Computed values

compound, symmetry, case, theory, remark, result
NbWTe4, Cm, -, DFT (LDA), -, D(E) averaged from about 0.4 eV below to about 0.4 eV above EF 0.468 states/eV per atom
NbC, P63/mmc, "neutral O interstitial, 36-atom cell", DFT-r2SCAN, -, D(E) averaged from about 0.4 eV below to about 0.4 eV above EF 0.365 states/eV per atom
Si4GeC3, P-43m, "N substituting for Ge, 25% N", PBE+D3(BJ), -, D(E) averaged from about 0.4 eV below to about 0.4 eV above EF 0.050 states/eV per atom
Hf₃Zr₂C₅, R3̄m, -, DFT-PBE, -, D(E) averaged from about 0.4 eV below to about 0.4 eV above EF 0.154 states/eV per atom
HfTiNb₂N₄, Pmm2, -, DFT-PBEsol, -, D(E) averaged from about 0.4 eV below to about 0.4 eV above EF 0.401 states/eV per atom
Mg₃CuO₄, Pm3̄m, "neutral vacant Cu site, 32-atom simulation cell", SCAN, -, D(E) averaged from about 0.4 eV below to about 0.4 eV above EF 0.155 states/eV per atom
Ga3AsSb2, P3m1, "neutral As vacancy, 24-atom cell", DFT-PBE, doubtful, D(E) averaged from about 0.4 eV below to about 0.4 eV above EF 0.172 states/eV per atom
delta3-MoN, -, "S substituting for N (site 2 of 2), substitution level 1/16", DFT-r2SCAN, "doubtful: the average over energy may be far from the value at the Fermi level itself, and can even change the other way", D(E) averaged from about 0.4 eV below to about 0.4 eV above EF 0.396 states/eV per atom
NbWS2Se2, P-6m2, -, PBE+D3(BJ), doubtful, D(E) averaged from about 0.4 eV below to about 0.4 eV above EF 0.423 states/eV per atom
Na₅NiSO₂, P4/mmm, -, DFT-PBEsol, doubtful, D(E) averaged from about 0.4 eV below to about 0.4 eV above EF 0.315 states/eV per atom; DOS spin polarization near EF -98.84 %
quaternary Heusler MnFeCoSi, -, -, DFT (LDA), doubtful, D(E) averaged from about 0.4 eV below to about 0.4 eV above EF 1.002 states/eV per atom
Ti₈C₅, R3̄m, "neutral vacant C site (site 2 of 3), 26-atom simulation cell", DFT-r2SCAN, -, D(E) averaged from about 0.4 eV below to about 0.4 eV above EF 0.480 states/eV per atom
Ca2NbTiO6, P4/mmm, -, DFT (LDA), -, D(E) averaged from about 0.4 eV below to about 0.4 eV above EF 0.200 states/eV per atom
FeNbS₄, P6̄m2, -, DFT (LDA), -, D(E) averaged from about 0.4 eV below to about 0.4 eV above EF 0.651 states/eV per atom; DOS spin polarization near EF -12.59 %; largest atomic spin magnetic moment 1.516 μB
pyrite-type IrO₂, -, "In substituting for Ir, substitution level 1/8", DFT-PBEsol, -, D(E) averaged from about 0.4 eV below to about 0.4 eV above EF 0.586 states/eV per atom
MoAl₅, C2/c, "Pb substituting for Al (next to 10 Al and 2 Mo), substitution level 1/30", DFT (LDA), -, D(E) averaged from about 0.4 eV below to about 0.4 eV above EF 0.289 states/eV per atom
Mn, Fm3̄m, "Co substitutional, substitution level 1/27", DFT-r2SCAN, doubtful, D(E) averaged from about 0.4 eV below to about 0.4 eV above EF 1.355 states/eV per atom
CsCl-type NiAl, -, "In substituting for Al, substitution level 1/16", DFT-PBE, -, D(E) averaged from about 0.4 eV below to about 0.4 eV above EF 0.418 states/eV per atom
TaMo₃S₆Te₂, P6̄m2, "neutral antisite Ta on the Mo sublattice (next to 6 Te), 36-atom simulation cell", PBE+D3(BJ), doubtful, D(E) averaged from about 0.4 eV below to about 0.4 eV above EF 0.312 states/eV per atom
ZrFe₆SiGe₅, P6̄m2, -, TPSS, -, D(E) averaged from about 0.4 eV below to about 0.4 eV above EF 0.894 states/eV per atom; DOS spin polarization near EF -33.86 %; largest atomic spin magnetic moment 1.461 μB
RuNiAl₂, P4/mmm, "neutral antisite Al on the Ru sublattice, 32-atom simulation cell", DFT-PBE, -, D(E) averaged from about 0.4 eV below to about 0.4 eV above EF 0.368 states/eV per atom
SnGeSb₂, R3m, -, revTPSS, doubtful, D(E) averaged from about 0.4 eV below to about 0.4 eV above EF 0.335 states/eV per atom
Si₅PC₂, P1, middle dopant–dopant configuration, DFT (LDA), -, D(E) averaged from about 0.4 eV below to about 0.4 eV above EF 0.173 states/eV per atom; energy change ΔE on forming the pair from isolated defects -0.121 eV
W₂MoReS₈, -, free-standing 2D crystal, DFT-PBE, doubtful, D(E) averaged from about 0.4 eV below to about 0.4 eV above EF 0.364 states/eV per atom